Simulation summary

monoclinic HfO₂ (space group P2₁/c, #14), As_O, 3-fold Hf-coordinated O site, mean distance 2.08 Å, total magnetic moment 0 μB for q = +5 and 1 μB for q = +4, metastable configuration for q = +4 by r2SCAN (remark: it has rearranged away from the named sites; one charge is never the lowest (negative U); such values missed their lab check) -> emission width at 0 K (electron capture at charge +5) 0.40 eV
two-atom system of uncharged Kr and Mo in free space, zero of energy at infinitely separated atoms, lowest electronic state obtained by scalar-relativistic ωB97M-V (remark: not checked against measurements) -> interaction energy (0.3 Å apart) 9430.3 eV, interaction energy (0.35 Å apart) 6290.0 eV, interaction energy (0.4 Å apart) 4411.1 eV, interaction energy (0.45 Å apart) 3211.8 eV, interaction energy (0.5 Å apart) 2297.1 eV, interaction energy (0.6 Å apart) 1243.5 eV
dried non-crystalline SiO₂ featuring exposed, strained Si sites and free OH groups at an areal density of 1.4 nm⁻², PCl3 adsorbed, 1.45 nm² surface unit cell by HSE06-D3(BJ)//r2SCAN+rVV10 (remark: not checked against measurements; one patch of a glass that a learned potential made; the slab has a lower form) -> molecular adsorption energy (negative if bound) -0.73 eV
binding of CN⁻ to [Cu(H₂O)₄]⁺ in water to form [Cu(CN)(H₂O)₃] and H₂O, ligand, in any protonation state: cyanide by DLPNO-CCSD(T)/CBS//B3LYP-D4 plus ωB97M-V/SMD solvation with no outer waters (remark: the same calculation in ωB97M-V/SMD missed its lab check; the method's mean absolute error on like measurements is 9.5 log units) -> log10 of the binding constant at 25 °C 20.0
Cu₂O(100) with 5.6 bridging OH/nm² (model of native copper oxide), reaction [C5H7O2]* + Ru(tmm)(CO)3 → [C5H7O2]Ru(tmm)(CO)2* + CO (Ru(tmm)(CO)3 = tricarbonyl(trimethylenemethane)ruthenium) at a full inhibitor layer of acetylacetone (enol) (bound by Hacac + OH* → C5H7O2* + H2O; 2.8 per nm²), less one molecule per cell,, in-plane cell area 1.43 nm², pressure of the gas 10 Pa by transition-state theory on HSE06-D3(BJ)//r2SCAN+rVV10 (remark: not checked against measurements; an unconfirmed saddle; the separated products may be too high; with estimated vibrations) -> log10 of the net rate per site in s⁻¹, ignoring competing reactions (150 °C) -21.9, log10 of the net rate per site in s⁻¹, ignoring competing reactions (250 °C) -18.0, log10 of the net rate per site in s⁻¹, ignoring competing reactions (350 °C) -15.3
bare Pt(111), one impact of a neutral 6.8 eV Xe atom, incident at 45° from the normal, on a line that passes 1.37 Å from Pt at the top and 0.74 Å from Pt at the top, slab at 0 K, depths below the host's highest atom, negative above it by r2SCAN molecular dynamics (remark: one trajectory, not a mean) -> kinetic energy of the slab (at 113.1 fs) 0.49 eV, kinetic energy of the slab (at 136.5 fs) 1.72 eV, kinetic energy of the slab (at 191 fs) 1.12 eV, kinetic energy of the slab (at 243.1 fs) 0.96 eV, kinetic energy of the slab (at 295.3 fs) 1.15 eV, kinetic energy of the slab (at 347.7 fs) 1.31 eV
the gas-phase dissociative electron attachment e⁻ + GeH3(NEtMe) → GeH3 + NEtMe⁻ by r2SCAN-D4//ωB97X-D3(BJ) (remark: not checked against measurements) -> thermochemical threshold energy at 0 K 2.18 eV
amorphous Al₂O₃ with 7.2 OH per 100 Å² of surface, reaction O-H* + Ru(EtCp)2 → O-Ru(EtCp)* + EtCpH (Ru(EtCp)2 = bis(ethylcyclopentadienyl)ruthenium) at a full inhibitor layer of bis(dimethylamino)dimethylsilane (bound by SiMe2(NMe2)2 + H* → SiC4H12N* + C2H7N; 1.8 per nm²), 1.11 nm² surface unit cell by optB88-vdW//r2SCAN+rVV10 (remark: not checked against measurements; one patch of a glass that a learned potential made; the slab has a lower form) -> transition-state energy (relative to the separated reactants) 2.30 eV, activation barrier (from the adsorbed state) 3.25 eV, shift of the transition-state energy by the inhibitor (inhibited less uninhibited surface, each at its best site) 1.76 eV, reaction energy (from the separated reactants to the adsorbed products) 1.86 eV, reaction energy (from the separated reactants to the separated products) 2.65 eV
interstitial hydrogen in amorphous gallium zinc oxide (Ga:Zn = 5:1), 174-atom supercell, sample 4, E_F at the CBM, referenced to ½H₂ by HISS (remark: a learned potential made the glass; the activation energy is too high, to judge by measurements) -> lowest formation energy plus long-range migration barrier (charge +1) 1.67 eV
the aqueous cleavage of the Si-C bond of Si(OH)F2-CH3 (a cluster model of a low-k organosilicate) by HF2⁻, 3 further explicit waters, etchant at 1 mol/L, associative path by PBE0-D3(BJ)/SMD//B3LYP-D4 (remark: this method missed its lab check) -> Gibbs energy of the third intermediate relative to the separated reactants (adduct, 25 °C) 32.3 kJ/mol, Gibbs energy of the fourth transition state relative to the separated reactants (Si-C breaks and H transfer, 25 °C) 128.2 kJ/mol, Gibbs energy of the product complex relative to the separated reactants (25 °C) -89.7 kJ/mol
an O vacancy near the interface of Al2O3 on Al0.25Ga0.75N(0001), 3.9 Å into the amorphous Al2O3 from interface 2, the N face, (000-1), of Al0.25Ga0.75N against Al2O3, at a site bonded to 4 Al by HISS (remark: one site in one model; the glass itself may hold the carrier; a lower structure may be missing; the same calculation in HSE06 missed its lab check) -> transition level above valence band of Al0.25Ga0.75N (+2/0) 4.52 eV
NbF₅ + CH₃OH → Nb(CH₃O)F₄ + HF (gas-phase protonolysis) by ωB97M-V//ωB97X-D3(BJ) -> Eckart tunneling factor at the highest transition state (100 °C) 1, Eckart tunneling factor at the highest transition state (200 °C) 1, Eckart tunneling factor at the highest transition state (300 °C) 1, Eckart tunneling factor at the highest transition state (400 °C) 1
amorphous InGaZnO4 of low density (5.24 g/cm³) by r2SCAN (remark: a learned potential made the glass) -> share of Zn atoms with coordination number 3 7 %, share of Zn atoms with coordination number 4 83 %, share of Zn atoms with coordination number 5 10 %
gaseous TaCp(CO)4, p = 10 Pa, p(N₂) = 100 Pa by unimolecular rate theory on ωB97M(2)//PBE0-D3(BJ) (remark: the same calculation in ωB97M-V missed its lab check on main-group rates; the fastest channel needs a change of spin, so may be far slower; a ground state's spin is unsure) -> log10 of an upper bound on the total one-step unimolecular decomposition rate in s⁻¹ (100 °C) -10.9, log10 of an upper bound on the total one-step unimolecular decomposition rate in s⁻¹ (200 °C) -4.6, log10 of an upper bound on the total one-step unimolecular decomposition rate in s⁻¹ (300 °C) -0.6, log10 of an upper bound on the total one-step unimolecular decomposition rate in s⁻¹ (400 °C) 2.2, temperature at which an upper bound on the total one-step unimolecular decomposition rate reaches 0.01 s⁻¹ 260 °C
α-AlF3(01-12) with one added AlF3 unit, reaction Al(CH3)* + 2 F* → AlF2(CH3)(g) at the added Al atom (originally bonded to 5 F), 1.92 nm² cell by HSE06-D3(BJ)//r2SCAN+rVV10 (remark: not checked against measurements) -> desorption energy of the etch product 3.11 eV
isolated Fe atom on defective free-standing ML 1T-PtS₂ (one V_S, upper S sublayer) by HSE06+rVV10 on r2SCAN+rVV10 geometries (remark: the same calculation in r2SCAN+rVV10 missed its lab check; a lower state that displaces an atom of the sheet isn't counted) -> binding energy (at its deepest site, against the free atom, positive if bound) 3.73 eV, energy relative to an adatom on the pristine sheet (at its deepest site) -2.15 eV
fully strained Al₀.₂₅Ga₀.₇₅N epilayer on GaN(0001), N atom (bonded to 1 Al at 1.90 Å and 3 Ga at 1.92 to 1.99 Å; 2.3 Å from the defect's centre; 6.2 Å into the Al0.25Ga0.75N from the interface at the Ga face (0001) of GaN) at interstitial H (charge -1; 4.8 Å into the Al0.25Ga0.75N from the interface at the Ga face (0001) of GaN) in a stack by r2SCAN ΔSCF on HSE06 geometries (remark: atoms' shifts narrowly missed their lab check; one small model of the interface; the alloy is an ordered stand-in) -> core-level N 1s binding-energy shift (relative to the same atom without the defect) -0.56 eV
bare Cu(111) surface, reaction [C6H5S]* + Ru(EtCp)2 → EtCp* + [C6H5S]Ru(EtCp) (Ru(EtCp)2 = bis(ethylcyclopentadienyl)ruthenium) at a full inhibitor layer of benzenethiol (bound by PhSH → C6H5S* + ½ H2; 5.4 per nm²), 1.48 nm² surface unit cell by r2SCAN+rVV10 (remark: a surface atom is drawn up, over an unknown barrier; an inhibitor lifts off the surface, over an unknown barrier; an unconfirmed saddle) -> reacting Ru-S distance at the transition state 3.00 Å, reacting Ru-C distance at the transition state (shortest of 5) 2.15 Å, reacting Ru-C distance at the transition state (longest of 5) 3.13 Å, reacting C-Cu distance at the transition state 2.02 Å
the gas-phase dissociative electron attachment e⁻ + SbMe2 → SbMe⁻ + CH3 by PBE0-D3(BJ)//ωB97X-D3(BJ) (remark: not checked against measurements) -> thermochemical threshold energy at 0 K 1.29 eV
gaseous Mo(iPrCp)2H, name: hydridobis(isopropylcyclopentadienyl)molybdenum by ωB97X-D3(BJ) -> Hirshfeld charge on the Mo atom 0.36 e, least positive Hirshfeld charge on one isopropylcyclopentadienyl ligand -0.13 e, most positive Hirshfeld charge on one isopropylcyclopentadienyl ligand -0.12 e, Hirshfeld charge on the lone H on the central Mo -0.11 e, Hirshfeld spin population on the Mo atom 0.84, lowest Hirshfeld spin population on one isopropylcyclopentadienyl ligand 0.07
Zr substituting for Ni at the Σ3 (112)[1-10] symmetric tilt grain boundary in CsCl-type NiAl, substituting on the most open Ni site, one solute atom per 0.80 nm² by r2SCAN (remark: not checked against measurements) -> segregation energy from a substitutional site in bulk NiAl (negative if bound) -0.97 eV
the reaction W((CH3)3CN)2(N(CH3)2)2(g) + 2/3 Si3H8(g) → WSi2(s) + 2 CH3C(CH2)CH3(g) + 2 CH3NCH2(g) + 5/3 H2(g) + 2 NH3(g) by RPBE//rev-vdW-DF2 (remark: this method missed its lab check, putting depositions too far uphill) -> electronic reaction energy 0.32 eV, reaction free energy with each gas at 1 bar (200 °C) -3.94 eV, reaction free energy with each gas at 1 bar (300 °C) -4.77 eV, reaction free energy with each gas at 1 bar (400 °C) -5.60 eV
gas-phase ion-pair formation e⁻ + Mo(CO)3(CNMe) → Mo(CO)3⁺ + CNMe⁻ (as loosely held pieces) + e⁻, CNMe: methyl isocyanide by PBE0-D3(BJ)//ωB97X-D3(BJ) (remark: not checked against measurements) -> thermochemical threshold energy at 0 K 10.25 eV
an isolated pair of neutral He and V atoms, lowest electronic state found, relative to the separate atoms by scalar-relativistic MP2 (remark: not checked against measurements) -> interaction energy (0.05 Å apart) 9300.7 eV, interaction energy (0.1 Å apart) 3507.7 eV, interaction energy (0.125 Å apart) 2479.8 eV, interaction energy (0.15 Å apart) 1846.9 eV, interaction energy (0.2 Å apart) 1125.0 eV, interaction energy (0.25 Å apart) 729.6 eV
amorphous InGaZnO with metal composition In:Ga:Zn = 3:1:2 in atomic ratio by r2SCAN (remark: a learned potential made the glass) -> mean coordination number of O 3.65
Si(100)-(2×1) with 0.5 ML NH₂ and 0.5 ML H (one of each on every dimer, NH₂ all on one side of the row), band of the antisymmetric N-H stretch of NH2 bonded to Si (the lower in wavenumber of 2 such; one mode per cell) at the reacting site after the step N-H* + MoO2Cl2 → N-MoO2Cl* + HCl, 1.2 nm² supercell by rev-vdW-DF2 (remark: not checked against measurements; the product may have lower forms) -> infrared intensity (per cell, field normal to the surface) 1.6 km/mol
aqueous half-reaction [RuF5(H2O)]⁻ + e⁻ ⇌ [RuF5(H2O)]²⁻ by LC-ωPBE-D3(BJ)/SMD//B3LYP-D4 with no outer waters and a literature proton hydration energy (remark: the same calculation in ωB97M-V/SMD missed its lab check; the method's mean absolute error on like measurements is 0.44 V) -> standard reduction potential vs SHE 0.10 V
(2×2)-O/Ru(0001) (0.25 ML, hcp hollow), C atom (bonded to H and 2 C, and to Ru of the surface) of intact adsorbed MgCp2, areal coverage of 0.99 per square nanometer by r2SCAN on r2SCAN+rVV10 geometries (remark: partly dissociated, with a bond stretched by over 18%) -> Bader charge of C (ground state) -0.25 e, Bader charge of C (with the core hole, counting its charge) -1.21 e, adsorbate's gain of Bader electrons with the core hole (which overstates the charge transfer) 0.60
KAu4In2 (space group I4/mcm), r2SCAN structure by r2SCAN -> ballistic conductance per area (across the (001) plane) 0.579 ×10¹⁵ S/m², ballistic conductance per area (across the (100) plane) 0.294 ×10¹⁵ S/m², ballistic conductance per area (across the (110) plane) 0.285 ×10¹⁵ S/m², ballistic conductance per area (across the (101) plane) 0.479 ×10¹⁵ S/m², ballistic conductance per area (across the (111) plane) 0.430 ×10¹⁵ S/m²
Si(001)-(2×1):H surface, apart from the reacting sites, reaction SiHCl3(g) → SiHCl2* + Cl* (dissociative adsorption) at the two atoms of one dimer (bare Ge and bare Ge), surface cell area 2.36 nm² by transition-state theory on HSE06-D3(BJ)//r2SCAN+rVV10 (remark: r2SCAN+rVV10 missed its lab check on barriers) -> log10 of the rate of crossing the barrier in s⁻¹ (from the gas at 1 Torr, per free site, 400 °C) 1.7, log10 of the rate of crossing the barrier in s⁻¹ (from the gas at 1 Torr, per free site, 600 °C) 1.6, log10 of the rate of crossing the barrier in s⁻¹ (from the gas at 1 Torr, per free site, 800 °C) 1.6, log10 of the rate of crossing the barrier in s⁻¹ (from the gas at 1 Torr, per free site, 1000 °C) 1.6, log10 of the rate constant of crossing the barrier in s⁻¹ (from the adsorbed state, 400 °C) 9.1, log10 of the rate constant of crossing the barrier in s⁻¹ (from the adsorbed state, 600 °C) 9.7
Rh (space group Fm3̄m, #225), Nᵢ migration, P_NH₃ = P_H₂ = 1 bar, hypothetical dilute solution with compound formation suppressed by PBEsol + harmonic transition-state theory on rescaled r2SCAN geometries and vibrations (remark: the same calculation in r2SCAN missed its lab check on diffusivities) -> log10 of the permeability in atoms/(m s) (100 °C) -28.4, log10 of the permeability in atoms/(m s) (400 °C) -5.1, log10 of the permeability in atoms/(m s) (800 °C) 5.9
the gas-phase dissociative ionization e⁻ + HfF2(NMe2)2 → HfF(NMe2)2⁺ + F + 2 e⁻ by B2GP-PLYP-D3(BJ)//ωB97X-D3(BJ) (remark: not checked against measurements) -> thermochemical threshold energy at 0 K 12.89 eV